First-principles data

With HSE06 on r2SCAN geometries, we obtain for an O atom (bonded to 1 In and 2 Ga; 3.07 Å from the defect) at an O vacancy (charge +2; the missing O was bonded to 2 In and 1 Ga; nearest metals In at 2.3 Å, In at 2.5 Å, Ga at 3.0 Å, In at 3.2 Å and Ga at 3.4 Å) in amorphous InGaZnO4 (remark: such values missed their lab check; a learned potential made the glass) a ¹⁷O quadrupole coupling constant (C_Q) of 5.89 MHz.